{"compound": "amorphous In-Ga-Zn-O (In:Ga:Zn = 3:1:2)", "system": "In atom (bonded to 5 O; 3.50 Å from the defect) at interstitial H (charge -1; as H on metal; nearest metals In at 1.8 Å, Zn at 1.8 Å, In at 2.8 Å, Zn at 2.8 Å and Zn at 3.0 Å)", "method": "LAK on r²SCAN geometries", "remark": "such values missed their lab check, which had only other elements; a learned potential made the glass; usually not the lowest form at this charge; includes a lasting rearrangement of the glass", "C_Q (e²qQ/h) of ¹¹⁵In [MHz]": 291}
{"compound": "amorphous In-Ga-Zn-O (In:Ga:Zn = 4:2:3)", "system": "In atom (bonded to 5 O; 2.78 Å from the defect) at interstitial H (charge -1; as a hydroxyl; nearest metals In at 2.3 Å, In at 2.5 Å, Zn at 2.5 Å, In at 2.6 Å and In at 2.8 Å)", "method": "HSE06 on r²SCAN geometries", "remark": "such values missed their lab check, which had only other elements; a learned potential made the glass; metals trap two of the electrons, and in HSE06 such forms are almost never as stable as charge +1", "C_Q (e²qQ/h) of ¹¹⁵In [MHz]": 358}
{"compound": "amorphous In-Ga oxide (In:Ga = 1:2)", "system": "In atom (with a share of the trapped electrons; neighbours O at 2.12, 2.17, 2.26 and 2.37 Å; nearest metal In at 2.77 Å; 2.68 Å from the defect) at interstitial H (charge -1; as a hydroxyl; nearest metals Ga at 2.3 Å, Ga at 2.5 Å, In at 2.7 Å, Ga at 2.9 Å and In at 3.1 Å)", "method": "r²SCAN", "remark": "such values missed their lab check, which had only other elements; a learned potential made the glass; metals trap two of the electrons, and in HSE06 such forms are almost never as stable as charge +1", "C_Q (e²qQ/h) of ¹¹⁵In [MHz]": 261, "η (EFG)": 0.48}
{"compound": "InGaZnO4 in a low-density amorphous state at 5.53 g/cm³", "system": "In atom (with a share of the trapped electrons; neighbours O at 2.19, 2.20 and 2.22 Å; nearest metal In at 2.98 Å; 2.71 Å from the defect) at interstitial H (charge -1; as a hydroxyl; nearest metals Zn at 2.5 Å, Ga at 2.6 Å, In at 2.7 Å, Zn at 2.8 Å and Ga at 3.0 Å)", "method": "HSE06 on r²SCAN geometries", "remark": "such values missed their lab check, which had only other elements; a learned potential made the glass; the structure isn't a minimum in HSE06; metals trap two of the electrons, and in HSE06 such forms are almost never as stable as charge +1; includes a lasting rearrangement of the glass", "C_Q (e²qQ/h) of ¹¹⁵In [MHz]": -339, "η (EFG)": 0.58}
{"compound": "amorphous In-Ga-Zn oxide (In:Ga:Zn = 2:1:1)", "system": "In atom (bonded to 6 O; 2.54 Å from the defect) at interstitial H (charge +1; as a hydroxyl; nearest metals Ga at 2.4 Å, In at 2.5 Å, Zn at 2.6 Å, In at 2.6 Å and Zn at 3.0 Å)", "method": "r²SCAN", "remark": "such values missed their lab check, which had only other elements; a learned potential made the glass; the sign means little, as η is near 1", "C_Q (e²qQ/h) of ¹¹⁵In [MHz]": -208, "η (EFG)": 0.99}
{"compound": "amorphous In2O3", "system": "In atom (bonded to 5 O; 3.31 Å from the defect) at interstitial H (charge +1; as a hydroxyl; nearest metals In at 2.6 Å, In at 2.8 Å, In at 2.9 Å, In at 3.2 Å and In at 3.3 Å)", "method": "r²SCAN", "remark": "such values missed their lab check, which had only other elements; a learned potential made the glass", "C_Q (e²qQ/h) of ¹¹⁵In [MHz]": 252, "η (EFG)": 0.47}
{"compound": "amorphous In-Ga-Zn-O (In:Ga:Zn = 10:1:1)", "system": "In atom (bonded to 4 O; 2.98 Å from the defect) at an O vacancy (charge +2; the missing O was bonded to 3 In; nearest metals In at 2.3 Å, In at 2.5 Å, In at 3.0 Å, In at 3.2 Å and In at 3.5 Å)", "method": "LAK on r²SCAN geometries", "remark": "such values missed their lab check, which had only other elements; a learned potential made the glass; the sign means little, as η is near 1", "C_Q (e²qQ/h) of ¹¹⁵In [MHz]": -217}
{"compound": "amorphous In-Ga-Zn-O (In:Ga:Zn = 1:1:4)", "system": "In atom (bonded to 5 O; 3.83 Å from the defect) at an O vacancy (charge 0; the missing O was bonded to 1 In, 1 Ga and 1 Zn; nearest metals Ga at 1.4 Å, In at 1.8 Å, Zn at 2.5 Å, In at 3.5 Å and In at 3.5 Å)", "method": "r²SCAN", "remark": "such values missed their lab check, which had only other elements; a learned potential made the glass", "C_Q (e²qQ/h) of ¹¹⁵In [MHz]": -132, "η (EFG)": 0.44}
{"compound": "amorphous In-Ga-Zn-O (In:Ga:Zn = 1:1:2)", "system": "In atom (bonded to 6 O at 2.12 to 2.35 Å), non-defective cell, melt-quench realization 6", "method": "LAK on r²SCAN geometries", "remark": "such values missed their lab check, which had only other elements; a learned potential made the glass", "C_Q (e²qQ/h) of ¹¹⁵In [MHz]": -219}
{"compound": "amorphous In-Zn-O with In:Zn = 5:1", "system": "In atom (bonded to 6 O; 3.87 Å from the defect) at an O vacancy holding one H (charge +1; as H on metal; the missing O was bonded to 4 In; nearest metals In at 2.2 Å, In at 2.3 Å, In at 2.5 Å, In at 2.7 Å and Zn at 2.9 Å)", "method": "LAK on r²SCAN geometries", "remark": "such values missed their lab check, which had only other elements; a learned potential made the glass; the sign means little, as η is near 1", "C_Q (e²qQ/h) of ¹¹⁵In [MHz]": -214}
{"compound": "amorphous In-Ga-Zn-O (In:Ga:Zn = 4:1:1)", "system": "In atom (bonded to 5 O; to 4 O without the defect; 3.73 Å from the defect) at an O vacancy holding one H (charge +1; as H on metal; the missing O was bonded to 4 In; nearest metals In at 2.0 Å, In at 2.1 Å, In at 2.2 Å, In at 2.8 Å and In at 3.7 Å)", "method": "HSE06 on r²SCAN geometries", "remark": "such values missed their lab check, which had only other elements; a learned potential made the glass", "C_Q (e²qQ/h) of ¹¹⁵In [MHz]": 221}
{"compound": "amorphous In-Ga-Zn oxide (In:Ga:Zn = 3:2:1)", "system": "In atom (bonded to 5 O at 2.10 to 2.24 Å), defect-free, quenched sample 2", "method": "LAK on r²SCAN geometries", "remark": "such values missed their lab check, which had only other elements; a learned potential made the glass", "C_Q (e²qQ/h) of ¹¹⁵In [MHz]": 227}
{"compound": "amorphous In-Ga-Zn-O (In:Ga:Zn = 2:1:2)", "system": "In atom (with a share of the trapped electrons; neighbours O at 2.14, 2.15, 2.20 and 2.34 Å; nearest metal Ga at 2.69 Å; 1.87 Å from the defect) at an O vacancy holding one H (charge -1; as H on metal; the missing O was bonded to 1 In, 1 Ga and 2 Zn; nearest metals Ga at 1.5 Å, In at 1.9 Å, Zn at 2.2 Å, In at 3.0 Å and In at 3.6 Å)", "method": "r²SCAN", "remark": "such values missed their lab check, which had only other elements; a learned potential made the glass; metals trap two of the electrons, and in HSE06 such forms are almost never as stable as charge +1", "C_Q (e²qQ/h) of ¹¹⁵In [MHz]": -257, "η (EFG)": 0.69}
{"compound": "amorphous In-Ga-Zn-O (In:Ga:Zn = 5:1:6)", "system": "In atom (bonded to 5 O; 3.33 Å from the defect) at an O vacancy holding two H (charge 0; as two H on metals; the missing O was bonded to 1 In and 3 Zn; nearest metals Zn at 1.9 Å, Zn at 1.9 Å, In at 2.1 Å, Zn at 2.2 Å and In at 3.6 Å)", "method": "HSE06 on r²SCAN geometries", "remark": "such values missed their lab check, which had only other elements; a learned potential made the glass", "C_Q (e²qQ/h) of ¹¹⁵In [MHz]": -95}
{"compound": "amorphous In-Zn-O with In:Zn = 1:1", "system": "In atom (bonded to 6 O; 2.47 Å from the defect) at interstitial H (charge -1; as a hydroxyl; nearest metals Zn at 2.3 Å, In at 2.5 Å, In at 2.6 Å, In at 2.8 Å and In at 2.8 Å)", "method": "r²SCAN", "remark": "such values missed their lab check, which had only other elements; a learned potential made the glass; metals trap two of the electrons, and in HSE06 such forms are almost never as stable as charge +1; includes a lasting rearrangement of the glass; the sign means little, as η is near 1", "C_Q (e²qQ/h) of ¹¹⁵In [MHz]": 156, "η (EFG)": 0.93}
{"compound": "amorphous In-Ga oxide (In:Ga = 1:1)", "system": "In atom (bonded to 5 O; to 6 O without the defect; 2.06 Å from the defect) at an O vacancy (charge +2; the missing O was bonded to 1 In and 2 Ga; nearest metals In at 2.1 Å, Ga at 2.2 Å, Ga at 2.3 Å, Ga at 2.7 Å and Ga at 3.2 Å)", "method": "HSE06 on r²SCAN geometries", "remark": "such values missed their lab check, which had only other elements; a learned potential made the glass; includes a lasting rearrangement of the glass", "C_Q (e²qQ/h) of ¹¹⁵In [MHz]": 337}